With DFT (r2SCAN), we obtain for hexagonal Al1 Ga1 O6 Sc2 (P-6m2) a length of lattice vector a of 3.255 Å, a lattice parameter c of 11.63 Å, a density ρ of 4.397 g/cc and a mean nearest-neighbour distance of 1.937 Å.

Calculations on orthorhombic Al1 Li1 P3 Ta1 (Ama2) with DFT-PBEsol yield a length of lattice vector a of 5.019 Å, a unit-cell parameter b of 7.125 Å, a lattice parameter c of 12.96 Å, a density ρ of 4.411 g/cc and a mean nearest-neighbour distance of 2.386 Å.

Calculations on hexagonal C2 Si1 Ta1 (P63mc) with DFT (LDA) yield a length of lattice vector a of 3.180 Å, a lattice parameter c of 10.90 Å, a density ρ of 8.104 g/cc and a mean nearest-neighbour distance of 1.943 Å.

With DFT-PBEsol, we obtain for trigonal ordered Hg0.5Zn0.5S (P3m1) a length of lattice vector a of 3.946 Å, a lattice parameter c of 6.585 Å, a density ρ of 6.173 g/cc and a mean nearest-neighbour distance of 2.377 Å.

Calculations on orthorhombic ordered Ge0.125Si0.875 (Amm2) (under uniaxial strain of +1% in the [001] direction) with DFT-PBEsol yield a length of lattice vector a of 3.861 Å, a unit-cell parameter b of 7.713 Å, a lattice parameter c of 11.03 Å, a density ρ of 2.722 g/cc, a mean nearest-neighbour distance of 2.363 Å and a shortest Ge–neighbor distance in the first coordination shell of 2.391 Å.

With PBE+D3(BJ), we obtain for hexagonal Fe1 S4 Ta1 (P-6m2) (-1.5% equibiaxial strain in (0001)) a length of lattice vector a of 3.184 Å, a lattice parameter c of 11.54 Å, a density ρ of 5.986 g/cc, a mean nearest-neighbour distance of 2.357 Å, a shortest Ta–neighbor distance in the first coordination shell of 2.442 Å and a longest Ta–X distance (X = first-shell neighbor) of 2.442 Å.

Calculations on Cs2RbFe2F9 (P63/mmc) with PBE+U yield a length of lattice vector a of 6.325 Å and a lattice parameter c of 15.33 Å.

Calculations on hexagonal Al2 B2 N3 P1 (P-6m2) with PBE+D3(BJ) yield a length of lattice vector a of 3.034 Å, a lattice parameter c of 12.79 Å, a density ρ of 2.420 g/cc and a mean nearest-neighbour distance of 1.752 Å.